Pb2SnO4 in Pnma / PBEsol / energy of formation: -1.24 eV per atom